Simulation summary

r²SCAN + spin-orbit coupling run on double perovskite Ca2AlNbO6, holes finished: thermopower at 300 K for a doping level of 1e+18 cm⁻³ = 794 uV/K, thermopower at 300 K for a doping level of 1e+19 cm⁻³ = 596 uV/K, thermopower at 300 K for a doping level of 1e+20 cm⁻³ = 398 uV/K, thermopower at 300 K for a doping level of 1e+21 cm⁻³ = 204 uV/K
r²SCAN and r²SCAN+rVV10 run on alpha-Bi2Te3 finished: highest LO frequency of the IR-active modes = 144 cm^-1
r2SCAN run on Nb4Mo3Ru (Pmmm) finished: bulk resistivity at room temperature = 8.7 uOhm cm
HSE06 + spin-orbit coupling run on cubic CsPbCl3 finished: thermoelectric power of the undoped crystal at 900 K with density-of-states scattering = 170 uV/K
r2SCAN run on BaPtP (P213) finished: phonon cutoff energy = 42 meV
r²SCAN + spin-orbit coupling run on AgNbO3 (Cmcm), holes (remark: The undoped crystal's own electrons and holes change the coefficient by 10 μV/K or more up to 10¹⁸ per cm³ at 900 K, and the second set's often at heavier doping and lower temperature too. Those values hang on the gap, and on giving electrons and holes the same relaxation time. r2SCAN usually makes a gap too narrow. HSE06 gives these bands a gap of 2.36 eV) finished: thermopower at 600 K for a doping level of 1e+18 cm⁻³ = 798 uV/K, thermopower at 600 K for a doping level of 1e+19 cm⁻³ = 600 uV/K, thermopower at 600 K for a doping level of 1e+20 cm⁻³ = 405 uV/K, thermopower at 600 K for a doping level of 1e+21 cm⁻³ = 229 uV/K
r2SCAN run on Ag2Al2SeS3 (C2) (remark: signs depend on the cell's orientation) finished: Pockels coefficient r32 = 1.66 pm/V, Pockels coefficient r43 = 1.53 pm/V, Pockels coefficient r12 = -1.29 pm/V, Pockels coefficient r52 = 1.19 pm/V, Pockels coefficient r41 = 1.10 pm/V, Pockels coefficient r61 = -1.08 pm/V
r²SCAN+rVV10 run on SbF5 (C2/c) finished: calculated band gap = 4.79 eV
r²SCAN+U run on double perovskite Ca2FeOsO6 (P21/c), at a temperature of 600 K finished: median MFP of heat-carrying phonons = 15 nm, median group speed of heat-conducting phonon modes = 3.3 km s⁻¹, τ_median of heat-conducting phonons = 3.7 ps
r2SCAN run on Cu2InGaS4 (I-4) finished: fixed-lattice el-ph contribution to dE_g/dT at 300 K = -0.13 meV/K, zero-point vibrational correction to the bandgap without lattice expansion = -51 meV, electron-phonon renormalization of the band gap at 300 K (fixed lattice) = -72 meV
HSE06 run on La3BiS6 (R-3) finished: high-frequency relative permittivity = 6.00, refr. index = 2.45, birefringence Δn = 0.094, below-bandgap Fresnel reflectance = 0.176, electronic contribution to the polarizability = 43.8 Å³ per formula unit
r²SCAN + spin-orbit coupling run on PbMgF6 (R-3), electrons finished: maximum power factor divided by relaxation time at 300 K = 3.7 ×10¹⁰ W/(m K² s), maximum power factor divided by relaxation time at 600 K = 9.8 ×10¹⁰ W/(m K² s), maximum power factor divided by relaxation time at 900 K = 17 ×10¹⁰ W/(m K² s)
HSE06 + spin-orbit coupling run on C16H16I2O14Zn2 (C2), holes (remark: The holes are so heavy that they may hop rather than move in bands, which the calculation assumes) finished: thermopower at 600 K for a doping level of 1e+18 cm⁻³ = 701 uV/K, thermopower at 600 K for a doping level of 1e+19 cm⁻³ = 502 uV/K, thermopower at 600 K for a doping level of 1e+20 cm⁻³ = 303 uV/K, thermopower at 600 K for a doping level of 1e+21 cm⁻³ = 89 uV/K
r²SCAN+U run on ScCr2VO6 (R3) (remark: without LO-TO splitting) finished: highest phonon wavenumber at q = 0 (without LO–TO splitting) = 671 cm^-1
r²SCAN + spin-orbit coupling run on ScPtP (Pnma) (remark: The undoped crystal's own electrons and holes change the coefficient by 10 μV/K or more up to 10²⁰ per cm³ at 300 K, up to 10²¹ at 600 K and up to 10²¹ at 900 K, and the second set's often at heavier doping and lower temperature too. Those values, of which some even have their sign reversed, hang on the overlap, and on giving electrons and holes the same relaxation time. r2SCAN can close a real gap. HSE06 gives these bands no gap) finished: undoped electrical conductivity over relaxation time at 300 K = 20 ×10¹⁸ per Ω m s, undoped electrical conductivity over relaxation time at 600 K = 23 ×10¹⁸ per Ω m s, undoped electrical conductivity over relaxation time at 900 K = 27 ×10¹⁸ per Ω m s
r²SCAN + spin-orbit coupling run on Ge2TeSe (Pm), holes (remark: The undoped crystal's own electrons and holes change the coefficient by 10 μV/K or more up to 10¹⁸ per cm³ at 300 K, up to 10¹⁹ at 600 K and up to 10²⁰ at 900 K, and the second set's often at heavier doping and lower temperature too. Those values hang on the gap, and on giving electrons and holes the same relaxation time. r2SCAN usually makes a gap too narrow. HSE06 gives these bands a gap of 0.11 eV) finished: maximum power factor divided by relaxation time at 300 K = 16 ×10¹⁰ W/(m K² s), maximum power factor divided by relaxation time at 600 K = 49 ×10¹⁰ W/(m K² s), maximum power factor divided by relaxation time at 900 K = 86 ×10¹⁰ W/(m K² s)